First-principles data

Q: What does r2SCAN+rVV10 give for ZnMn2TiO6 (zinc manganese titanium oxide) [R3] (remark: doubtful)?
A: The hole mass (harmonic mean over directions) is 2.618 m_e.

Q: What does DFT-LDA give for SiSe2 [P-3m1] (+2.25% biaxial strain in the (0001) plane) (remark: doubtful: the gap is so narrow that the bands may be inverted)?
A: The hole mass (harmonic mean over directions) is 0.357 m_e.

Q: What does r2SCAN meta-GGA give for alpha-V2O5 [Pmmn] (+4.5% shear deformation between [001] and [010])?
A: The hole mass (harmonic mean over directions) is 2.536 m_e, the energy relative to the unstrained cell is 3.188 meV/atom and the shear stress is 1.806 GPa.

Task: estimate the rVV10 result for C16H4Br4N4 [P-1] (+3.6% biaxial strain in the (100) plane, other dimensions held) (remark: doubtful).
Answer: hole mass (harmonic mean over directions) 1.522 m_e

Task: estimate the DFT (PBEsol) result for Be4MgTe5 (beryllium magnesium telluride) [I-4m2] (keeping the Be4CdTe5 lattice).
Answer: hole mass (harmonic mean over directions) 0.363 m_e and median energy of the optical transitions 5.040 eV

Task: estimate the HLE17 result for In2ZrCl6 (indium zirconium chloride) [R-3] (keeping the In2ZrBr6 lattice) (remark: doubtful).
Answer: hole mass (harmonic mean over directions) 1.372 m_e

Q: What does HSE06+D3 give for C12H10N2Te2 [P1] (remark: doubtful)?
A: The hole mass (harmonic mean over directions) is 6.518 m_e.

Task: estimate the rev-vdW-DF2 result for C5N4 [R3c] ((11-20) biaxial strain, ε = +3%) (remark: doubtful: two programs disagree under rev-vdW-DF2).
Answer: hole mass (harmonic mean over directions) 3.237 m_e

Task: estimate the DFT (PBEsol) result for Al2Ti2O7 (aluminum titanium oxide) [C2/c] (uniaxial strain ∥ [001]: +2.25%, transverse dimensions constant) (remark: doubtful).
Answer: hole mass (harmonic mean over directions) 2.343 m_e

Q: What does GLLB-SC give for ZnSnAsP [I212121] (uniaxial strain ∥ [100]: +3.6%, transverse dimensions constant)?
A: The hole mass (harmonic mean over directions) is 0.090 m_e.

Q: What does rVV10 give for C17H22B10 [P-1] (at a pressure of 4 GPa) (remark: doubtful)?
A: The hole mass (harmonic mean over directions) is 2.489 m_e.

Task: estimate the MS0 result for ordered Ba0.25Sr0.5Ca0.25S [Cmmm] (-3% (001) biaxial strain, out-of-plane dimension fixed).
Answer: hole mass (harmonic mean over directions) 0.584 m_e, energy relative to the unstrained cell 22.16 meV/atom and mean in-plane stress, positive in tension -4.362 GPa

Task: estimate the PBEsol+D3(BJ) result for NaIn3As2Se2 [P-4m2] (remark: doubtful: the gap is so narrow that the bands may be inverted).
Answer: hole mass (harmonic mean over directions) 0.102 m_e

Task: estimate the DFT (PBEsol) result for ordered Mg0.4Cd0.6S0.6Se0.4 [Imm2] (uniaxially strained by -0.5% along [001]).
Answer: hole mass (harmonic mean over directions) 0.431 m_e, energy relative to the unstrained cell 0.061 meV/atom and uniaxial stress, positive in tension -0.115 GPa

Task: estimate the r2SCAN+D3(BJ) result for C7H3ClN2O2 [P-1] (at a pressure of 6 GPa) (remark: doubtful).
Answer: hole mass (harmonic mean over directions) 3.218 m_e

Task: estimate the DFT (PBEsol) result for C4Si [R3m] (uniaxial strain ∥ [0001]: +2.4%, transverse dimensions constant).
Answer: hole mass (harmonic mean over directions) 0.554 m_e, energy relative to the unstrained cell 10.81 meV/atom and uniaxial stress, positive in tension 18.87 GPa

Q: What does r2SCAN meta-GGA give for Cs2TlCl5 [I4mm] (-0.75% uniaxial strain along [110])?
A: The hole mass (harmonic mean over directions) is 2.305 m_e, the energy relative to the unstrained cell is 0.130 meV/atom and the uniaxial stress, positive in tension is -0.086 GPa.

Task: estimate the DFT (PBEsol) result for Pb2Hf7O16 (lead hafnium oxide) [R-3] (remark: doubtful).
Answer: hole mass (harmonic mean over directions) 1.016 m_e

Task: estimate the r2SCAN+rVV10 result for HP1-SiS2 (+1.2% shear deformation between [010] and [100]).
Answer: hole mass (harmonic mean over directions) 1.627 m_e

Q: What does r2SCAN meta-GGA give for PbSbSe2I [C2/m] (at a pressure of 6 GPa)?
A: The hole mass (harmonic mean over directions) is 0.430 m_e.

Task: estimate the DFT (PBEsol) result for La2Sn2O7 [Fd-3m] (-3% uniaxial strain along [001]).
Answer: hole mass (harmonic mean over directions) 0.975 m_e, energy relative to the unstrained cell 7.803 meV/atom and uniaxial stress, positive in tension -5.878 GPa

Task: estimate the DFT-LDA result for C26H8Br2F14N2O4 [P-1] (remark: doubtful).
Answer: hole mass (harmonic mean over directions) 4.503 m_e

Q: What does r2SCAN+D3(BJ) give for C3H5NTe2 [P-1] (remark: doubtful)?
A: The hole mass (harmonic mean over directions) is 2.213 m_e.

In the lab, unstrained InP (F-43m) shows a hole mass of 0.56 m_e (300 K).
Q: What does GLLB-SC give for cubic InP [F-43m] (+4.5% shear deformation between [001] and [110])?
A: The hole mass (harmonic mean over directions) is 0.186 m_e.

Task: estimate the GLLB-SC result for NiAs-type BaO (remark: doubtful).
Answer: hole mass (harmonic mean over directions) 1.090 m_e

Task: estimate the r2SCAN+D3(BJ) result for C4H4Cl2HgN2O [P21/c] (at 3 GPa) (remark: doubtful).
Answer: hole mass (harmonic mean over directions) 6.000 m_e

Q: What does AM05 give for tetragonal rutile SnO2?
A: The hole mass (harmonic mean over directions) is 1.404 m_e.

Experiment gives ZnS (phase not stated) a hole mass of 0.59 m_e.
Q: What does DFT (PBEsol) give for 15R-ZnS?
A: The hole mass (harmonic mean over directions) is 0.434 m_e.

Q: What does DFT (PBEsol) give for Cs2TlAlCl6 [Fm-3m]?
A: The hole mass (harmonic mean over directions) is 1.183 m_e.

Task: estimate the vdW-DF2 result for C15H15N3O2 [P-1] (at a pressure of 2 GPa).
Answer: hole mass (harmonic mean over directions) 2.418 m_e

Q: What does r2SCAN meta-GGA give for brownmillerite Sr2In2O5 [Ima2] ((100) biaxial strain, ε = -1.6%) (remark: doubtful)?
A: The hole mass (harmonic mean over directions) is 0.713 m_e.

Q: What does DFT (PBEsol) give for NaYCo4O8 (sodium yttrium cobalt oxide) [F-43m] ((001) biaxial strain, ε = -2%) (remark: doubtful)?
A: The hole mass (harmonic mean over directions) is 5.809 m_e.